Al4Mo (No. 8) by r²SCAN -> clean-limit London penetration depth (r2SCAN, with any spin-orbit correction) 115 nm, clean-limit coherence length (r2SCAN, with any SOC correction) 454 nm, λ⟨ω²⟩ 320.7 meV², logarithmic moment ω_log of the Eliashberg spectral function at the r2SCAN level, after any spin-orbit correction 24.0 meV
MnWO4 (P2/c) by Boltzmann equation in r2SCAN+U -> proportion of κ_lat due to intermode phonon tunnelling at room temperature (Boltzmann transport, r²SCAN+U) 5.42 %, mean fractional linewidth ⟨Γ/ω⟩ at room temperature from the r2SCAN+U phonon Boltzmann equation 1.92 %
Bi2SrO4 (No. 12) by an optimally tuned hybrid (PBE-based) -> tuned short-range exact-exchange mixing parameter 23.2 %, spread of the WF selected for tuning 1.28 Å²
GaPt4Fe3 (No. 47) by r²SCAN -> ρ 14.96 g/cm^3, energy above the lowest-energy combination of other phases 31 meV atom⁻¹, cohesion energy 5.33 eV atom⁻¹, DOS(EF) 0.46 per eV per atom